Simulation summary

- Ga2TeSH2 [P1]: HISS (remark: doubtful: it includes the strain energy of another functional's geometry) energy of mixing from GaSH and GaTeH in the P1 structure 28.18 meV/atom